DFT results

With r²SCAN, we obtain for Au$_4$Ba$_7$Rh in Cm an elastic constant (C44) of 6.5 GPa, an elastic constant (C55) of 8.0 GPa, an elastic constant (C66) of 15.5 GPa, an elastic constant (C15) of 0.0 GPa, an elastic constant (C25) of 0.5 GPa and an elastic constant (C35) of 1.7 GPa. Calculations on Ge$_2$SeSnTe$_2$ in Cmc2$_1$ with r²SCAN+rVV10 yield an energy above hull of 147 meV/atom, a cohesive energy of 3.27 eV/atom, a density of 4.93 g/cm³ and a formation energy with spin-orbit coupling of -0.051 eV/atom.